Calculated properties

| formula | symmetry | system | functional | remark | substitution energy [eV] |
|---|---|---|---|---|---|
| tetragonal MnCoGa<sub>2</sub> | P4/mmm | substitutional Ir on the Co site, 1 in every 8 substituted | rVV10 | doubtful: it includes the strain energy of another functional's geometry | 0.03 |